{"formula": "InP (F-43m) with Pb replacing 1.56% of the In atoms (3.1×10²⁰ cm⁻³)", "case": "periodic array of neutral dopants, at the undoped r2SCAN+rVV10 lattice, no spin-orbit coupling", "xc": "TASK on r2SCAN geometries", "remark": "not checked against measurements", "calculated centre of gravity of the minority-spin impurity band in the band gap above the top of the valence band [eV]": 1.58, "calculated offset from the valence band maximum to the lower edge of the minority-spin in-gap dopant band [eV]": 1.31, "calculated highest energy of the dopant-induced gap band in the minority spin channel with respect to the VBM [eV]": 1.64, "occupied fraction of the minority-spin impurity band in the gap [%]": 2, "Pb character of the minority-spin in-gap impurity band [%]": 28, "total projected weight on Pb's neighbors of the in-gap impurity states in the minority spin channel [%]": 49}